{"compound": "a single Zr adatom at a B step (with a triangular microfacet) of Pd(111)", "method": "transition-state theory on r²SCAN+rVV10 with PBEsol's prefactor", "remark": "this method missed its lab check on barriers; the adatom is metastable, as it's lower once it enters or rearranges the surface; the program warned about an electronic state; the slab's magnetism may be an artefact", "Γ_hop per path for step descent at 25 °C [s⁻¹]": 1.7e-09, "Γ_hop per path for step descent at 100 °C [s⁻¹]": 2.7e-05, "Γ_hop per path for step descent at 250 °C [s⁻¹]": 1.7, "Γ_hop per path for step descent at 400 °C [s⁻¹]": 760}
{"compound": "ZrB2", "space_group": "P6/mmm, hexagonal", "system": "O at a vacancy trap on the Zr sublattice, O next to 2 B", "method": "RPBE on rescaled r²SCAN geometries", "remark": "not checked against measurements", "interstitial O–vacancy binding energy without zero-point correction (positive = attractive) [eV]": 1.80, "O–vacancy binding energy (relative to interstitial O, positive for attraction, with r2SCAN ZPE correction) [eV]": 1.83}
{"compound": "TiN", "space_group": "Fm-3m, cubic", "system": "triangular-microfaceted close-packed step (B step) between N-terminated (111) terraces, unreconstructed, one layer high", "method": "LDA on rescaled PBEsol geometries", "remark": "not checked against measurements; may include a rearrangement that the flat terrace's cell can't make; the unreconstructed terrace may be unstable against steps; fitted to a few narrow terraces", "step-step repulsion strength A (energy per length A/w² at step spacing w) [meV Å]": 4137}
{"compound": "SiO2 on 4H-SiC(11-20)", "system": "Si atom (bonded to 2 O at 1.62 to 1.79 Å and 2 C at 1.82 to 1.83 Å; 1.7 Å from the defect's centre; 0.8 Å into the 4H-SiC from the interface) at a C vacancy (charge +2; 0.8 Å into the 4H-SiC from the interface) in a stack", "method": "HSE06", "remark": "one small model of the interface; atoms move off their sites", "ground-state Si partial charge from intrinsic atomic orbitals [e]": 1.45}
{"compound": "(2×2)-O_fcc/Ir(111) at θ_O = 0.25", "system": "F atom (bonded to Ti, and to Ir of the surface; F-Ti 2.08 Å, F-surface Ir 2.06 Å) of intact adsorbed TiF4, coverage 0.98 per nm²", "method": "RPBE ΔSCF on r²SCAN+rVV10 geometries", "remark": "its lab check passed, but had no case like this; partly dissociated, with a bond stretched by over 18%; a bond of the surface opens", "E_B(F 1s) (E_F = 0, calibrated to one experimental line) [eV]": 683.16}
{"compound": "reaction Al(N(CH3)2)I* → AlI* + N(CH3)2* on Al/Cu-terminated θ-CuAl2(101)", "method": "rev-vdW-DF2", "remark": "this method puts whole depositions too far uphill", "reaction energy E_rxn, non-interacting separate adsorbates [eV]": 0.18}
{"compound": "Pca2_1 Hf0.5Zr0.5O2(111) ferroelectric capacitor with Pt(111) electrodes under short-circuit boundary conditions", "system": "6 cation planes thick, ordered alloy, fcc Pt strained to fit the film, abrupt single-domain model, polarization counted from cubic fluorite, with Ta in place of all the outermost cations and 1/2 O added for each outermost cation at its top interface, polarized away from the top interface", "method": "TASK on r²SCAN+rVV10 geometries", "remark": "the same calculation in HSE06 missed its lab check; an electrode reconstructed", "electron injection barrier at the electrode from which the polarization points away [eV]": 2.11, "electron barrier height for polarization directed toward the interface [eV]": 2.79, "Φ_p (P pointing away from the interface) [eV]": 3.18, "hole Schottky barrier height with polarization pointing toward the interface [eV]": 2.50}
{"compound": "a-InZnO (In:Zn = 1:2)", "system": "In atom (bonded to 5 O; 2.68 Å from the defect) (the lower in coupling of 2 such) at interstitial H (charge -1; as a hydroxyl; nearest metals Zn at 2.5 Å, Zn at 2.6 Å, Zn at 2.6 Å, In at 2.7 Å and In at 2.7 Å)", "method": "HSE06 on r²SCAN geometries", "remark": "such values missed their lab check, which had only other elements; a learned potential made the glass; it may ionize in a larger cell; metals trap two of the electrons, and in HSE06 such forms are almost never as stable as charge +1; includes a lasting rearrangement of the glass", "nuclear quadrupole interaction constant C_Q(¹¹⁵In) [MHz]": 263}